{"formula": "Fe2Co2Al", "sg": "R-3m, No. 166", "case": "(10-11) slab, d_slab = 9.9 Å", "xc": "MACE-MPA-0 (machine-learned potential)", "surface energy [J/m2]": 2.66}
{"formula": "Ti2MoCo", "sg": "P4/mmm, No. 123", "case": "Ni-on-Co substitution, site fraction 1/8", "xc": "DFT (PBEsol)", "substitution energy [eV]": -0.06}